{"formula": "substitutional Ga on the Ta site in amorphous Ir45Ta55", "case": "unweighted average over sites", "xc": "r²SCAN", "remark": "this method missed its lab check; a learned potential made the glass; some hops end in hardly any well; only 2 sites gave a value; sites were chosen for an easy hop of the host's atom", "ΔQ relative to Ta self-diffusion (ΔEm − Eb, vacancy mechanism, Eb > 0 for attraction) [eV]": -0.11}